DFT results

At the r2SCAN+rVV10 level, Ca2LaN2 (R-3m) shows a formation enthalpy of -1.17 eV per atom.

According to HISS, La4Pt (P2/m) (remark: doubtful: it relaxed to a cell whose proportions differ from the given one's by over 8%) has a N(E) within ~0.2 eV of EF of 1.022 states/eV per atom.

At the HSE06 level, Cl6Cs2KTl (Fm-3m) shows a volume per atom of 35.0 Å³/atom.

At the HSE06 level, In2La (Imma) (remark: doubtful: it includes the strain energy of another functional's geometry) shows a formation enthalpy of -0.65 eV per atom.